| Compound | Case | Functional | Remark | Result |
|---|---|---|---|---|
| *CH<sub>2</sub>NCCH → *CHCNCH + *H over Ru(10-11) | - | rev-vdW-DF2 | not checked against measurements | reaction energy with each species adsorbed separately 0.11 eV |
| non-crystalline SiO<sub>2</sub> bearing 4.1 fluorine atoms per nm² | etch step (*O)2SiF2 + CF4(g) → (*O)SiF3 + *OCF3 (CF4 breaking the Si-O back bond), at the silicon atom that originally has 1.56 and 1.58 Å Si-F bonds and 1.60 and 1.61 Å Si-O bonds, losing the 1.61 Å bond, 1.45 nm² per cell | RPBE//r²SCAN+rVV10 | not checked against measurements; an adsorbed atom ends beneath the surface; one patch of a glass that a learned potential made; one site of one small amorphous model; the surface is metastable, as it has a lower form | reaction energy from separated reactants to product at the most favorable site found 0.32 eV |
| the reaction Rh(EtCp)* → Rh(cyclo[C(CHCH3)CHCHCHCH])* + H* on Rh(111) | - | r²SCAN+rVV10//rev-vdW-DF2 | this method puts whole depositions too far uphill; the slab's lower magnetic state isn't used | reaction energy with each species adsorbed separately -0.47 eV |
| clean (110) surface of tungsten | reaction C6H6N* + NH3 → aniline + NH2* at a full inhibitor layer of aniline (bound by aniline → C6H6N* + ½ H2; 2.0 per nm²), 1.48 nm² supercell | optB88-vdW//r²SCAN+rVV10 | r2SCAN+rVV10 missed its lab check on layers' densities and losses; the reference surface relaxed to a lower form | ΔE<sub>r</sub> for forming the adsorbed products from the non-interacting reactants -0.17 eV; reaction energy including product desorption, relative to the separated reactants 1.24 eV; E<sub>des</sub> of the gaseous product 1.41 eV |
| reaction of adsorbed Ta(NH)I<sub>2</sub> with adsorbed H to form adsorbed Ta(NH)I and HI on the N-terminated (10-11) surface of ε-TaN | - | optB88-vdW//rev-vdW-DF2 | this method puts whole depositions too far uphill | reaction energy with each species adsorbed separately 2.45 eV |
| fragmentation of cyclo[CH(SiH<sub>2</sub>)CHCHCHCH] into cyclopentadienyl and SiH<sub>2</sub> (all species adsorbed) on the Si-terminated (10-11) plane of MoSi<sub>2</sub> in its hexagonal phase | - | r²SCAN+rVV10//rev-vdW-DF2 | not checked against measurements | reaction energy with each species adsorbed separately 0.37 eV |
| bare Mo(110) | reaction Ru(EtCp)2 → C14H17Ru* + H* (by C-H scission; Ru(EtCp)2 = bis(ethylcyclopentadienyl)ruthenium) at a full inhibitor layer of acetylacetone (enol) (bound by Hacac → C5H7O2* + ½ H2; 3.3 per nm²), less one molecule per cell,, 1.54 nm² cell | rev-vdW-DF2//r²SCAN+rVV10 | not checked against measurements | ΔE<sub>r</sub> for forming the adsorbed products from the non-interacting reactants -0.22 eV |
| reaction Al(CH<sub>3</sub>)<sub>2</sub>* + IrF<sub>6</sub>* → Al(CH<sub>3</sub>)<sub>2</sub>F* + IrF<sub>5</sub>* on the Al/Ir-terminated IrAl(110) surface | - | optB88-vdW//rev-vdW-DF2 | this method puts whole depositions too far uphill; the surface itself rearranges | reaction energy with each species adsorbed separately -3.07 eV |
| the reaction AlH(N(CH3)3)* → Al(N(CH3)3)* + H* on Pt(111) | - | RPBE//rev-vdW-DF2 | this method puts whole depositions too far uphill; a pose with a barely broken bond is lower | reaction energy with each species adsorbed separately -0.75 eV |
| elementary step Si<sub>2</sub>Cl<sub>6</sub>_ad → 2 SiCl<sub>3</sub>_ad on Si-terminated NiSi<sub>2</sub>(111) | - | optB88-vdW//rev-vdW-DF2 | not checked against measurements | reaction energy with each species adsorbed separately -1.39 eV |
| pristine TiN(100) | reaction PhSH → SH* + C6H5* (PhSH = benzenethiol), 1.16 nm² supercell | rev-vdW-DF2//r²SCAN+rVV10 | not checked against measurements | ΔE<sub>r</sub> for forming the adsorbed products from the non-interacting reactants -1.18 eV |
| Nb(110) with its terrace covered by 0.8 Br per nm² | etch step *NbBr4 + *Br → NbBr5(g) (the Nb is an adatom, and takes Br from the terrace), 1.23 nm² surface cell | RPBE//r²SCAN+rVV10 | not checked against measurements | ΔE<sub>r</sub> for forming the separated products 5.19 eV |
| hydroxylated (-111) surface of monoclinic ZrO<sub>2</sub>, with 4.5 bridging OH groups per nm² | reaction Mo(CO)6 → Mo(CO)5* + CO, 1.33 nm² supercell | r²SCAN+rVV10 | not checked against measurements | ΔE<sub>r</sub> for forming the adsorbed products from the non-interacting reactants -0.34 eV; reaction energy including product desorption, relative to the separated reactants -0.08 eV; E<sub>des</sub> of the gaseous product 0.27 eV |
| the reaction Al(C2H5)I2* → AlI2* + C2H5* on Al-terminated Al3Ta(110) | - | RPBE//rev-vdW-DF2 | this method puts whole depositions too far uphill | reaction energy with each species adsorbed separately 0.27 eV |
| the reaction Al(CH3CH(CH2)CH3)(acac)* → Al(acac)* + CH3CH(CH2)CH3* on Al/Sc-terminated Al3Sc(111) | acac: acetylacetonate | rev-vdW-DF2 | this method puts whole depositions too far uphill | reaction energy with each species adsorbed separately 0.51 eV |
| *CF<sub>2</sub>O → *CFO + *F over Co(0001) | - | r²SCAN+rVV10//rev-vdW-DF2 | not checked against measurements | reaction energy with each species adsorbed separately -1.30 eV |
| a-Al<sub>2</sub>O<sub>3</sub> (7.2 OH/nm²) | reaction Mo(CO)6 → Mo(CO)5* + CO at a full inhibitor layer of acetic acid (bound by AcOH + OH* → C2H3O2* + H2O; 5.4 per nm²), 1.11 nm² supercell | HSE06-D3(BJ)//r²SCAN+rVV10 | not checked against measurements; a surface atom is drawn up, over an unknown barrier; one patch of a glass that a learned potential made; the reference layer relaxed to a lower form; the slab has a lower form | ΔE<sub>r</sub> for forming the adsorbed products from the non-interacting reactants 1.30 eV; reaction energy including product desorption, relative to the separated reactants 1.49 eV |
| bare Cu(111) | reaction Hf(NO3)4 → HfN4O12* (with its ring open), 0.88 nm² cell | r²SCAN+rVV10 | not checked against measurements | reaction energy to the adsorbed products relative to the separated reactants (annealed surface) -3.50 eV |
| splitting of Rh(CH3)Cl2* into RhCl2* + CH3* on the mixed aluminum/rhodium-terminated RhAl(110) surface | - | optB88-vdW//rev-vdW-DF2 | this method puts whole depositions too far uphill | reaction energy with each species adsorbed separately -0.24 eV |
| amorphous HfO2 with 6.7 OH per nm² | reaction Hf(NMe2)4 → HfC8H24N4(H)* (in which the surface's O-H bond parts, with what it took from the surface in brackets; Hf(NMe2)4 = tetrakis(dimethylamido)hafnium) at a full inhibitor layer of trimethoxy(propyl)silane (bound by Si(nPr)(OMe)3 + H* → SiC5H13O2* + CH4O; 2.5 per nm²), 1.19 nm² cell | HSE06-D3(BJ)//r²SCAN+rVV10 | not checked against measurements; one patch of a glass that a learned potential made | ΔE<sub>r</sub> for forming the adsorbed products from the non-interacting reactants 0.15 eV |
| β-Si<sub>3</sub>N<sub>4</sub>(0001) surface terminated with 6.0 Si-H and 6.0 NH groups per nm² | reaction RuO4 → RuO4(H)* (in which the surface's Si-H bond parts, with what it took from the surface in brackets), 1.50 nm² supercell | rev-vdW-DF2//r²SCAN+rVV10 | not checked against measurements | ΔE<sub>r</sub> for forming the adsorbed products from the non-interacting reactants -2.79 eV |
| surface reaction TiHCl<sub>3</sub>* → TiCl<sub>3</sub>* + H* on the Al-terminated γ-TiAl(110) surface | - | RPBE//rev-vdW-DF2 | this method puts whole depositions too far uphill; may include the slab's own magnetism | reaction energy with each species adsorbed separately -0.02 eV |
| Si(100)-(2×1) surface with every surface dimer terminated by one H per atom | etch step (*Si)SiH3 + *Si-H → *Si-*Si + SiH4(g), where the two that stay were already bonded before the step (SiH4 leaving, with a neighbour's H; once the site has reacted with 2 H2), 1.18 nm² surface cell | rev-vdW-DF2//r²SCAN+rVV10 | r2SCAN+rVV10 missed its lab check on desorption | ΔE<sub>r</sub> for forming the separated products 1.60 eV |
| amorphous As2Se3 | reaction As-Se + H2O → As-OH + H-Se of one molecule with one As-Se bond, at one 2.52 Å bond picked for a low transition state, with the attacked As bonded to 3 Se, and the leaving Se to 2 As at an angle of 87° to the bond | r²SCAN+rVV10 | this method missed its lab check on reaction energies; a learned potential made the glass; includes a lasting rearrangement of the glass | energy of reaction from the separated gas molecule and glass, negative when energetically favored 0.23 eV |
| elementary step SiH<sub>3</sub>SiH<sub>2</sub>* + * → SiH<sub>3</sub>* + SiH<sub>2</sub>* on Si-terminated TiSi<sub>2</sub>(111) in the C54 phase | - | RPBE//rev-vdW-DF2 | not checked against measurements | reaction energy with each species adsorbed separately -0.08 eV |
| the reaction AlH(CH3)2* → Al(CH3)2* + H* on Al/Co-terminated CoAl(110) | - | rev-vdW-DF2 | this method puts whole depositions too far uphill | reaction energy with each species adsorbed separately -0.03 eV |
| CH3C(O)CHCCHC* dissociation to CH2C(O)CHCCHC* + H* at the (111) surface of iridium | - | RPBE//rev-vdW-DF2 | not checked against measurements | reaction energy with each species adsorbed separately 0.20 eV |
| the reaction CH3I* → CH3* + I* on Ru/Si-terminated CsCl-type RuSi(110) | - | r²SCAN+rVV10//rev-vdW-DF2 | not checked against measurements | reaction energy with each species adsorbed separately -0.81 eV |